vdW-DF3-opt2 predicts that the (112̄0) surface of ZnAl₄As₄Se (space group R3m) (t_film = 6.0 Å) has an E_vac − E_VBM of 5.5 eV.

BEEF-vdW predicts that the (0 1 0) surface of Ag₂HgSnS₃Te (space group Cm) (t_film = 4.1 Å) (remark: doubtful: it includes the strain energy of another functional's geometry) has a specific surface energy of 0.3 J/m².

HSE06 hybrid DFT predicts that ordered AgCd₂In₀.₅Ga₀.₅Se₄ (space group Amm2) has a calculated E_gap of 1.3 eV.

PET-OMAD-S (machine-learned potential) predicts that the (101̄0) surface of Ba₂MgAu₆Si (space group R3̄m) (t_film = 7.8 Å) has a specific surface energy of 0.7 J/m².

r2SCAN+D3(BJ) gives a 2D slab of Bi2Te3-type indium(III) telluride (2-layer) a workfunction of 5.5 eV.

EAM (force field) predicts that Co₂NiAl₄ (space group R3m) has a K0 of 125 GPa.

r2SCAN meta-GGA predicts that the (0 0 1) surface of CrPd₂Au₆ (space group C2/m) (t_film = 12.1 Å) (remark: not the ground state) has a net magnetic moment μ of 0.5 μB/atom.

GFN1-xTB (tight binding) predicts that a Sc_Nb center in 1T-niobium diselenide (25% Sc-doped) (remark: doubtful: it relaxed to a cell whose proportions differ from the given one's by over 8%) has an electronic DOS in a window of about ±0.4 eV centered on the Fermi energy of 1.282 states/eV per atom.

r2SCAN meta-GGA gives the (1 0 0) surface of UAsS (space group I4/mmm) (t_film = 7.6 Å) (remark: doubtful) a specific surface energy of 0.9 J/m².

BEEF-vdW gives a Sb_Ge center in Hf₃GeN₂ (space group P6₃/mmc) (16.7% Sb-doped) an electronic DOS in a window of about ±0.4 eV centered on the Fermi energy of 0.316 states/eV per atom.

HSE06 hybrid DFT gives a thin (110)-oriented layer of VPt₃Zn₂ (film thickness ca. 8 Å, Miller indices {110} in the underlying tetragonal lattice, Pd substitution at the outermost Pt positions) an electronic DOS in a window of about ±0.2 eV centered on the Fermi energy of 0.344 states/eV per atom.

DFT-LDA predicts that the (10-10) surface of CoAuCuSn3 (space group P-3m1) (10.6 Å film) has an electronic DOS in a window of about ±0.2 eV centered on the Fermi energy of 0.625 states/eV per atom.

DFT (PBEsol) predicts that the (0 0 1) surface of fcc rhodium (t_film = 17.0 Å) has an electronic DOS in a window of about ±0.2 eV centered on the Fermi energy of 1.403 states/eV per atom.

BLYP predicts that a C_N center in Y₄N₃ (space group Pm3̄m) (sublattice concentration 1/24) (remark: doubtful: it includes the strain energy of another functional's geometry) has an energy of substitution of 2.7 eV.

DFT (PBEsol) predicts that a neutral V_Pt center (site 1 of 4) in TiPt₉Pd₂ (space group P4/mmm) (calculated in a cell of 24 atoms) has an electronic DOS in a window of about ±0.4 eV centered on the Fermi energy of 1.096 states/eV per atom.

HSE06 hybrid DFT predicts that the (110) surface of Sc4CoNi3 (space group P4/mmm) (11.0 Å film) (remark: doubtful: it includes the strain energy of another functional's geometry) has a specific surface energy of 1.5 J/m².

r2SCAN+D3(BJ) predicts that a 2D slab of BiSb₃S₂Te₄ (space group Pm) (2-layer) has an energy of cleavage of 0.3 J/m².

HSE06 hybrid DFT gives a Mo_Al center in copper aluminum ditelluride (space group I4̄2d) (sublattice concentration 1/8) a calculated maximum bandgap in the neighbourhood of the Fermi energy of 1.188 eV, a calculated HOMO-LUMO gap of 1.188 eV, a net magnetic moment of the simulation cell (spin only) of 1 μ_B and a highest spin magnetic moment among all atomic sites of 0.878 μ_B. In the lab, undoped CuAlTe2 (I-42d) shows a band gap of 2.06 eV (approximate).

r2SCAN meta-GGA predicts that CaZrV₂O₈ (space group I4̄m2) has a calculated maximum bandgap in the neighbourhood of the Fermi energy of 2.894 eV and a calculated HOMO-LUMO gap of 2.894 eV.

HSE06 hybrid DFT predicts that a F_S center (next to 3 Cr) in SrCuCrS₃ (space group P2₁/m) (16.7% F-doped) has a calculated maximum bandgap in the neighbourhood of the Fermi energy of 0.913 eV, a calculated HOMO-LUMO gap of 0.913 eV, a net magnetic moment of the simulation cell (spin only) of 7 μ_B and a highest spin magnetic moment among all atomic sites of 3.483 μ_B.

r2SCAN meta-GGA gives a neutral Nᵢ center in IrAlO₄ (space group I4₁md) (calculated in a cell of 48 atoms) a largest displacement magnitude among host-lattice atoms of 0.504 angstrom.

SCAN+rVV10 predicts that HAlTeO₅ (space group C2/c) has a formation energy of -1.7 eV per atom.

HSEsol gives MnFe₃Co₄Ni₈ (space group Pmm2) an electronic DOS in a window of about ±0.4 eV centered on the Fermi energy of 0.302 states/eV per atom, a spin polarisation in the vicinity of the Fermi level of -28.51 % and a highest spin magnetic moment among all atomic sites of 3.852 μ_B.

N12 predicts that a S_N center (site 2 of 4) in ordered Hf₀.₃₇₅Zr₀.₆₂₅N (space group P1̄) (sublattice concentration 1/16) (remark: doubtful: it includes the strain energy of another functional's geometry) has an energy of substitution of 2.4 eV.

GFN1-xTB (tight binding) gives ordered GaP₀.₂₅As₀.₅Sb₀.₂₅ (space group P4̄m2) an atomic volume of 25 A^3/atom.

HSE06 hybrid DFT gives the (11-20) surface of MgHgZn2Te4 (space group P3m1) (11.0 Å film) a mean nearest-neighbour (NN) spacing of 2.668 angstrom, a film thickness measured between the outermost atomic centers of 9.598 angstrom and a shortest interatomic contact of 2.580 angstrom.

r2SCAN meta-GGA gives a thin (100)-oriented layer of NiHfAs₂ (approximately 10 Å thick, indexed in the unit cell of the ordered structure) a workfunction of 4.5 eV.

r2SCAN+D4 gives the (100) surface of MgAgCu2 (space group I-4m2) (5.8 Å film) an electronic DOS in a window of about ±0.2 eV centered on the Fermi energy of 0.345 states/eV per atom.

HSE06 hybrid DFT predicts that V substituting for Zn in ZnTe (space group F-43m) (25% V) (remark: doubtful) has a calculated maximum bandgap in the neighbourhood of the Fermi energy of 0.853 eV and a calculated HOMO-LUMO gap of 0.853 eV. As measured, undoped ZnTe (sphalerite, F-43m) has a band gap of 2.25 eV (at Γ).

DFT-LDA predicts that MnNi₃Te₂Se₂ (space group Cmm2) has an electronic DOS in a window of about ±0.4 eV centered on the Fermi energy of 0.695 states/eV per atom.

HISS predicts that a thin (110)-oriented layer of MgTaPt₂ (about 12 Å thick, with indium in place of the outermost magnesium) has a calculated E_gap of 0.0 eV.

DFT (PBEsol) gives Ag substituting for Cu in Sc4PtCu2Al (space group R-3m) (1 in 8) an electronic DOS in a window of about ±0.4 eV centered on the Fermi energy of 0.678 states/eV per atom.